Ir0.5Ni0.5Ge (Pnma), random solid solution | r²SCAN | E_f: -0.3 eV atom⁻¹
Sr2YGaTe5 (Cmc2_1), (010) surface plane, terminated by a half-occupied layer of Te, with Te beneath | r2SCAN+rVV10 | shift of the outer Te atoms toward the vacuum, relative to the slab midplane: -0.05 angstrom